compound	case	theory	remark	net Bader charge of the adsorbate [e]	work function change upon adsorption, ΔΦ [eV]	wavenumber of the stiffest harmonic adsorbate mode [cm⁻¹]
Al(N(CH3)2)3 adsorbed on Al-terminated RuAl(100) precovered with 11.2 F per nm²	1.61 nm² cell	rev-vdW-DF2	the layer rearranges into a higher form than its reference, and a lower one may exist; the search may have missed a lower arrangement of the layer	0.33	-1.34	3113